formula & space group & method & remark & result \\
\hline
La$_4$HfZr$_2$O$_{12}$ & R$\bar{3}$ & DFT (r2SCAN) & doubtful: it includes the strain energy of another functional's geometry & mixing enthalpy with respect to R$\bar{3}$ La$_4$Zr$_3$O$_{12}$ and R$\bar{3}$ La$_4$Hf$_3$O$_{12}$ -1.916 meV/atom \\
La$_4$Hf$_2$ZrO$_{12}$ & R$\bar{3}$ & DFT (PBEsol) & - & mixing enthalpy with respect to R$\bar{3}$ La$_4$Zr$_3$O$_{12}$ and R$\bar{3}$ La$_4$Hf$_3$O$_{12}$ 1.777 meV/atom; hole eff. mass (directional harmonic avg.) 1.099 mₑ \\